First-principles data

crystal	method	remark	E_bind for neutral pair from neutral constituents (positive if bound) [eV]
Ni on W's site beside an adatom of H in free-standing monolayer 2H-WSe2	rev-vdW-DF2	not checked against measurements	2.09
Cl on N's site beside Cl on N's site in free-standing monolayer h-BN	r²SCAN+rVV10	not checked against measurements	1.50
Cr_Mo–H_ad defect pair in a free-standing trigonal-prismatic (2H) MoSe₂ monolayer	rev-vdW-DF2	the same atoms are lower as another defect; its spin or shape changed in this method; not checked against measurements	0.52
C_S + C_S (top–bottom nearest neighbors) in WS₂ (2H, free-standing monolayer)	rev-vdW-DF2	not checked against measurements	0.37